Ni3 Pt1 Si4 (space group #99), cobalt dopant on a nickel site (Co_Ni) (site 2 of 3), doped with 8.33% cobalt; PBE; lattice constant a: 3.231 Å; lattice constant c: 9.600 Å; mean distance from the doped site to its 10 nearest neighbours: 2.517 Å; change in volume per atom: -0.418 %
As1 Ga1 In1 Sb1 (space group #160), neutral indium-site vacancy (V_In), calculated in a cell of 28 atoms; PBE (remark: doubtful); net spin moment of the cell: 0.000 μB; largest spin moment on one atom: 0.000 μB
Nb1 O5 Ta1 (space group #8); PBEsol; calculated band gap: 2.07 eV
Mg2 S3 Se1 Zn2(11-20) slab (space group #156), 7.9 Å thick film; SevenNet-l3i5 (machine-learned potential); surface energy: 0.46 J/m²
MoSeTe (space group P-6m2), neutral Se vacancy, 24-atom cell; rev-vdW-DF2; mean outward shift of the defect site's first shell of neighbours: -0.023 Å; largest shift of a host atom: 0.039 Å
BaSr3Al2Nb2O12 (space group I4mm); r²SCAN; calculated band gap: 0.82 eV
bixbyite yttrium(III) oxide, neutral lithium at an interstitial site (Li_i), supercell size: 40 atoms, chemical potential limit: Y-rich; WC (remark: doubtful: it includes the strain energy of another functional's geometry); defect formation energy: 1.47 eV
h-TiAl2(010) slab, 18.1 Å thick film; PBEsol; surface energy: 1.74 J/m²
Ge1 Ni1 Pt1 Si1 (space group #11); PET-OMat-S (machine-learned potential); lowest optical phonon at the zone centre (negative if imaginary): 81.17 cm⁻¹
Ge1 Si1 Ti1(001) slab (space group #15), 10.9 Å thick film; PET-MAD-S 1.6 (machine-learned potential); surface energy: 1.68 J/m²
CuAl2-type Ta2Ni (space group I4/mcm), Zn substituting for Ni, 1 in 8; AM05; density of states within about 0.4 eV of the Fermi level: 0.915 states/eV per atom
elemental gallium-I, neutral gallium interstitial (Ga_i), calculated in a cell of 32 atoms; PBE; largest shift of a host atom: 0.329 Å
zinc-blende GeC (space group F-43m), P substituting for C, 25% P; LDA (remark: doubtful); net spin moment of the cell: 0.446 μB; largest spin moment on one atom: 0.061 μB
HfAl3 (hafnium trialuminide) (space group #12); optB88-vdW; density of states within about 0.4 eV of the Fermi level: 0.270 states/eV per atom
Al1 Ga2 Li3 S3 Se3(010) slab (space group #8), 11.0 Å thick film; LDA; ionization potential: 5.95 eV
BaCoNiAs2 (space group I-4m2), (100) surface, 4.0 Å film; LDA; density of states within about 0.2 eV of the Fermi level: 0.844 states/eV per atom; spin polarisation near the Fermi level: -29.38 %; largest spin moment on one atom: 0.443 μB
SnBiSbS4, neutral Bi-on-Sb antisite in a sheet, 28-atom cell; r²SCAN; height between the outermost atoms: 10.04 Å; mean outward shift of the defect site's first shell of neighbours: 0.043 Å; largest shift of a host atom: 0.247 Å
Bi3 S2 Sb1 Te4, sheet; PBEsol (remark: doubtful); ionization potential: 5.24 eV
Mo1 S4 Ti1 (space group #160); rev-vdW-DF2; density of states within about 0.4 eV of the Fermi level: 0.297 states/eV per atom
rock salt indium(II) selenide; PBE; energy of formation: -0.43 eV per atom [experiment: InSe (phase not stated): formation enthalpy = -0.607 eV/atom (298 K)]
Ca4 O8 Pb1 Sn1 (space group #10); LDA (VWN) (remark: doubtful); hole mass (harmonic mean over directions): 2.482 m_e
Al1 Ga2 O6 Sc1 (space group #146); PBEsol (remark: doubtful); hole mass (harmonic mean over directions): 2.403 m_e
wurtzite boron monophosphide(10-10) slab, 5.5 Å thick film; TPSS; ionization potential: 5.41 eV
CaHCl (calcium hydride chloride) (space group #194), (11-20) slab, 5.8 Å thick film; PET-MAD-S 1.6 (machine-learned potential); surface energy: 0.67 J/m²